Calculations on benzene adsorbed on bare Cu(111) (intact molecule, surface coverage 1.14 nm^-2) with r2SCAN+rVV10 yield a shortest C_ads–Cu_surf bond distance of 2.65 Å.